Simulation summary

We ran r2SCAN+rVV10 on the cuprite Cu₂O(1 1 1) surface and found that its surface formation energy is 1.01 J/m². When the cubic BaPaIr₂(1 1 1) surface (Fm3̄m, cubic) is calculated with DFT (r2SCAN) (remark: perhaps lowered by a distortion), the surface formation energy is 0.25 J/m². When the (210) surface of CaIr (Pm-3m) is calculated with DFT (PBE) (remark: perhaps lowered by a distortion), the surface formation energy is 0.39 J/m². When the zinc blende Ge₀.₅Si₀.₅(1 1 1) surface (F4̄3m, cubic) is calculated with r2SCAN+rVV10 (remark: may be polar), the surface formation energy is 1.73 J/m². We ran DFT (PBE) on the (0001) surface of La5Pb3Se (P63/mcm) and found that its surface formation energy is 0.80 J/m². When the tetragonal BaAg₂Si₂(1 0 3) surface (I4/mmm, tetragonal) is calculated with DFT (PBE), the surface formation energy is 0.72 J/m². When the (001) surface of W2B (I4/mcm) is calculated with DFT (PBE), the surface formation energy is 3.02 J/m². When the (011) surface of ZrAsTe (Immm) is calculated with r2SCAN+rVV10, the surface formation energy is 0.53 J/m².